| Compound | Case | Functional | Remark | Elastic stiffness constant C44 [GPa] | Elastic stiffness constant C55 [GPa] | Elastic stiffness constant C66 [GPa] |
|---|---|---|---|---|---|---|
| HfO₂:Ce (Pca2₁, Ce on 12.5% of cation sites) | (001) film at 0% biaxial strain, one quasi-random Hf28Ce4O64 cell, single domain, axis 1 the long one and 3 along the polarization as counted from fluorite | DFT-LDA | not checked against measurements | 89 | 89 | 125 |